We ran r²SCAN on Ir2HfAl in P4/mmm and found that its bulk resistivity times mean free path along the axis where the product is largest is 13.1 ×10⁻¹⁶ Ω m².
We ran r²SCAN on CoGaGe in F-43m and found that its 400–700 nm absorption cross section per volume of a sphere in water in the small-particle limit is 16 μm²/μm³ and its 700–1350 nm absorption cross section per volume of a sphere in water in the small-particle limit is 6.8 μm²/μm³.
We ran r²SCAN on MnAl2Si in P63/mmc and found that its closest Mn–Si contact distance is 2.30 angstrom and its closest Mn–Al contact distance is 2.62 angstrom.
When NbV2O7 in Pa-3 is calculated with HSE, the magnitude of the largest V magnetic moment within atomic spheres is 0.37 μ_B.
When Hf4CuGe in I422 is calculated with r²SCAN, the mean Bader effective charge Q_B of Hf is 0.77 e, the mean Bader effective charge Q_B of Cu is -1.33 e and the mean Bader effective charge Q_B of Ge is -1.74 e.
We ran r²SCAN on lanthanum orthoborate (LaBO3) in Cmcm and found that its m_e*[001] is 2.2 m0, its electron effective mass along a is 6.5 m0 and its m_e* along b is 10 m0.
We ran r²SCAN on MgAgZnGa2 in Cmcm and found that its density of states at the Fermi energy is 0.27 per eV per atom.
When La2Sc2CBi2 in I4/mmm is calculated with r2SCAN+rVV10, the La-5d N(E_F) per eV per La atom is 1.12, the La-4f N(E_F) per eV per La atom is 0.091, the Sc-3d N(E_F) per eV per Sc atom is 0.70, the C-2p N(E_F) per eV per C atom is 0.077, the Bi-6s N(E_F) per eV per Bi atom is 0.005 and the Bi-6p N(E_F) per eV per Bi atom is 0.079.